According to r²SCAN, niocalite (NbCa7Si4O17F) has a Vzz at the Nb nucleus of -9.01 ×10²¹ V/m², an asymmetry parameter η of the Nb EFG tensor of 0.65, a Nb quadrupolar coupling magnitude of 69.7 MHz, a highest nuclear quadrupole resonance frequency of niobium of 11.2 MHz, a Vzz at the F nucleus of -1.63 ×10²¹ V/m² and an asymmetry parameter η of the F EFG tensor of 0.65.

At the r2SCAN+U level, monoclinic Ta2CuSr3O9 [C2/m, #12] shows a copper 3d occupation number per atom of 9.1, a centroid of the occupied Cu 3d PDOS (E_VBM = 0) of -3.15 eV, a tantalum 5d occupation number per atom of 2.4, a centroid of the occupied Ta 5d PDOS (E_VBM = 0) of -3.98 eV, an oxygen 2p occupation number per atom of 5.1 and a centroid of the occupied O 2p PDOS (E_VBM = 0) of -2.50 eV.